DFT results

CoCl2, sheet, -1.5% uniaxial strain along a shortest lattice vector by HSE03 -> ionization energy 7.64 eV
Nb₄C₂PS (space group P-6m2), biaxial ε∥ = +2.4%, (0001) plane by LDA -> density of electronic states g(E) within roughly 0.2 eV on either side of the Fermi level 0.387 states/eV per atom